According to rev-vdW-DF2, CdRuBaH<sub>6</sub> (Cm) (remark: doubtful) has a hole mass (harmonic mean over directions) of 1.721 m_e.
At the MS1 level, Ca<sub>4</sub>RbP<sub>2</sub>As (P4/mmm) shows a hole mass (harmonic mean over directions) of 0.675 m_e.
At the TM level, SnMgAsSb (R3m) shows a hole mass (harmonic mean over directions) of 0.134 m_e.
At the PBEsol level, Mg<sub>2</sub>Cu<sub>4</sub>SiGeS<sub>8</sub> (Pm) shows a hole mass (harmonic mean over directions) of 0.616 m_e, a shear modulus (Hill average) of 28.63 GPa, a Young's modulus (Hill average) of 76.75 GPa, a Poisson's ratio (Hill average) of 0.341 and a longitudinal speed of sound in a polycrystal of 5.673 km/s.
At the r²SCAN level, ZrBi<sub>2</sub>BaO<sub>6</sub> (R-3) (remark: doubtful) shows a hole mass (harmonic mean over directions) of 1.399 m_e.
At the PBEsol level, ZnHfO3 (R3c) shows a hole mass (harmonic mean over directions) of 2.508 m_e, a shear modulus (Hill average) of 76.69 GPa, a Young's modulus (Hill average) of 201.5 GPa, an elastic constant C11 of 303.2 GPa and an elastic constant C12 of 147.4 GPa.
According to LDA, Sn2Ge2STeSe2 (Pm) has a hole mass (harmonic mean over directions) of 0.362 m_e, a shear modulus (Hill average) of 20.10 GPa, a Young's modulus (Hill average) of 50.94 GPa, a highest zone-centre vibration of the computed cell of 243.5 cm⁻¹ and a Poisson's ratio (Hill average) of 0.267.
According to r²SCAN, Al<sub>4</sub>In<sub>3</sub>SbAs<sub>6</sub> (Cm) has a hole mass (harmonic mean over directions) of 0.319 m_e and a highest zone-centre vibration of the computed cell of 357.8 cm⁻¹.